DFT results

r2SCAN+rVV10 run on H-passivated Ge(110) slab, one H per top Ge atom, with 0.7 HF per square nanometre adsorbed on it, surface unit cell of 1.36 nm² (remark: a rebuilt layer, which a real surface needn't reach) finished: mean net atomic charge (Bader) of added F with 1 Ge neighbours = -0.73 e, average F-Ge distance for added F with 1 bonded Ge neighbors = 1.764 Å
r2SCAN+rVV10 run on GaN(0001), with OH on three in four of the top Ga atoms and H2O on the rest, after adsorbing 7.6 HF per nm², 1.05 nm² cell (remark: a rebuilt layer, which a real surface needn't reach; the polar slab has an unscreened field; the starting surface has a lower form) finished: mean net atomic charge (Bader) of added H with 1 N neighbours = 0.42 e, average H-N distance for added H with 1 bonded N neighbors = 1.021 Å